compound  case  method  remark  transition-state energy (relative to the separated reactants) [eV]  reaction energy (from the separated reactants to the adsorbed products) [eV]  reaction energy (from the separated reactants to the separated products) [eV]
methyl-terminated amorphous SiO2 with residual OH (2.8 Si-CH3 and 1.4 OH per nm²), a model of SiOCH  reaction O-H* + Ru(acac)3 → O-Ru(acac)2* + Hacac (Ru(acac)3 = tris(acetylacetonato)ruthenium) at a full inhibitor layer of acetic acid (bound by AcOH + OH* → C2H3O2* + H2O; 0.7 per nm²), slab cell with a surface area of 1.45 nm²  HSE06-D3(BJ)//r²SCAN+rVV10  not checked against measurements; one patch of a glass that a learned potential made; the slab may have a lower form  1.33  0.12  1.42